Zn3SeTe2 in P-3m1, no. 164 by MACE-MPA-0 (machine-learned potential) -> mean atomic volume 22 Å3/atom
Al3NPSb in Cm, no. 8, +1% [100] uniaxial strain by LDA -> calculated band-gap energy 0.0 eV
BiSnSbSe4 in R3m, no. 160 by GGA-PBEsol -> DOS within ~0.2 eV of E_F 0.314 states/eV per atom
Ti3NbO8 in Cmmm, no. 65 by GGA-PBEsol -> formation enthalpy -3.0 eV/atom